1. oxygen interstitial (O_i) in amorphous In-Zn oxide with In:Zn = 1:3, per-site values, averaged: HISS (remark: a learned potential made the glass; not checked against measurements; it may sooner change its charge at some sites; a lower hop is often missed) lowest single-hop barrier (charge -2, the spare oxide ion moves on) 0.71 eV
2. oxygen vacancy in amorphous In–Hf–Zn–O (In:Hf:Zn = 3:1:2), per-site values, averaged: HISS (remark: a learned potential made the glass; not checked against measurements; in r2SCAN it would probably ionise first at most sites; a larger cell would probably lower r2SCAN's barrier at most sites) lowest single-hop barrier (charge 0, the vacancy moves) 1.50 eV
3. (H2)_i in amorphous In–Ga–Zn–O (In:Ga:Zn = 2:2:1), mean over sites beside voids: HSE06 hybrid DFT (remark: a learned potential made the glass; not checked against measurements) lowest single-hop barrier (charge 0, H2 moves to another place) 0.62 eV
4. low-density amorphous InGaZnO4 (5.24 g/cm³) containing one interstitial O2 molecule, mean over sites beside voids: HSE06 (relaxed in HSE06) (remark: a learned potential made the glass; not checked against measurements; only 4 of 8 sites gave a value; it may sooner change its charge at most sites; a lower hop is often missed; one hop doesn't show how mobile it is; the sites that gave a value needn't be typical) lowest single-hop barrier (charge 0, O2 moves to another place) 2.02 eV